B3LYP predicts that BaSrHfZrO6 (No. 47) (-0.5% [001] uniaxial strain) has a calculated smallest direct gap of 5.426 eV.